DFT results

At the r²SCAN level, the dilute limit of Li doping in hexagonal ordered Ta₀.₇₅Nb₀.₂₅N in P6̄m2 shows an enthalpy of solution of Li substituting for Ta of 0.65 eV, an enthalpy of solution of Li substituting for Ta at the solubility limit of 2.50 eV and a relaxation volume of Li on the Ta site of -2.6 Å^3.